## the second transition state in the aqueous cleavage of the Cd-Te bond of Cd(OH)(H2O)2-TeH (a cluster model of CdTe) by HBr, 3 further explicit waters, etchant at 1 mol/L, its parts already together, a path on which the metal first binds the new group; at this point: Cd-O forms and Cd-Te breaks
B3LYP-D4/C-PCM results
Cd-Te bond distance (bond to the leaving group): 3.818 Å
modulus of the imaginary frequency ωi: 44 cm-1
bond-forming Cd–O distance: 2.375 Å
angle between the forming bond and the leaving-group bond: 68 degrees

## second saddle point along the reaction path for Cd–Te bond rupture by HF in water-solvated Cd(OH)(H₂O)₂-TeH (cluster model for CdTe), 3 further explicit waters, etchant at 1 mol/L, a path on which the metal first binds the new group; at this point: Cd-O forms and Cd-Te breaks
B3LYP-D4/C-PCM results
Cd-Te bond distance (bond to the leaving group): 3.673 Å
modulus of the imaginary frequency ωi: 47 cm-1
bond-forming Cd–O distance: 2.489 Å
angle between the forming bond and the leaving-group bond: 144 degrees